## MgZrNi2Bi2 [I-42d]
r2SCAN meta-GGA results
heat of formation: -0.42 eV atom⁻¹

## ScW [P4/nmm]
r2SCAN meta-GGA results
heat of formation: 0.12 eV atom⁻¹

## Sc2CS [P63/mmc]
N12 results
remark: doubtful: it includes the strain energy of another functional's geometry
heat of formation: -1.18 eV atom⁻¹

## LaYCo2 [Amm2]
WC results
remark: doubtful: it includes the strain energy of another functional's geometry
heat of formation: -0.06 eV atom⁻¹

## LiCu₂AgCl₄ [I4̄]
DFT (PBEsol) results
heat of formation: -0.77 eV atom⁻¹

## Y8O3N [C222]
optPBE-vdW results
remark: doubtful: it includes the strain energy of another functional's geometry
heat of formation: -1.85 eV atom⁻¹

## NbPd₇ [I4/mmm]
r2SCAN+SOC results
remark: doubtful: it includes the strain energy of another functional's geometry
heat of formation: -0.30 eV atom⁻¹

## barium aluminum sulfide [P4/nbm]
DFT (PBEsol) results
heat of formation: -1.52 eV atom⁻¹

## La₂YScO₆ [R3]
r2SCAN meta-GGA results
heat of formation: -3.71 eV atom⁻¹

## Ti3IrCo2 [P-3m1]
DFT (PBEsol) results
heat of formation: -0.57 eV atom⁻¹

## Cu2NbVO6 [R3]
r2SCAN meta-GGA results
heat of formation: -2.04 eV atom⁻¹

## NbW₂Ge₂Si₄ [I4mm]
optB86b-vdW results
remark: doubtful: it includes the strain energy of another functional's geometry
heat of formation: -0.26 eV atom⁻¹

## Zr3TaS8 [R-3m]
r2SCAN+D3(BJ)-ATM results
heat of formation: -1.69 eV atom⁻¹

## GaAl₃As₃Sb [Amm2]
MACE-MPA-0 (machine-learned potential) results
heat of formation: -0.35 eV atom⁻¹

## calcium zirconium trioxide [Cmcm]
DFT (PBEsol) results
heat of formation: -3.33 eV atom⁻¹
measured: CaZrO3 (Pnma): formation enthalpy -1766.9 kJ/mol, or -3.6625 eV/atom (298 K)

## Ag₂Ga₂TeSe₃ [Fmm2]
DFT (PBEsol) results
heat of formation: -0.33 eV atom⁻¹

## CaPb₃Ge₂O₈ [C2]
SevenNet-0 (machine-learned potential) results
heat of formation: -1.72 eV atom⁻¹

## K₂Rb₂CdP₂ [R3m]
PBEsol+D3(BJ) results
heat of formation: -0.32 eV atom⁻¹

## Mg₂Rh₆C [Fm3̄m]
vdW-DF2 results
remark: doubtful: it includes the strain energy of another functional's geometry
heat of formation: -0.24 eV atom⁻¹

## Ag2Fe2Rh8AlGa3 [I4/mmm]
DFT (PBEsol) results
heat of formation: -0.35 eV atom⁻¹

## BaSrTl₄S₄ [P2/m]
rev-vdW-DF2 results
heat of formation: -1.18 eV atom⁻¹

## CuAg3Mo2Te8 [F222]
rev-vdW-DF2 results
heat of formation: 0.04 eV atom⁻¹

## Sn₂PbTeO₄Br₂ [Amm2]
rVV10 results
remark: doubtful: it includes the strain energy of another functional's geometry
heat of formation: -1.30 eV atom⁻¹

## Hf₄Se₇S [Pm]
HSE06+D3(BJ) results
heat of formation: -1.57 eV atom⁻¹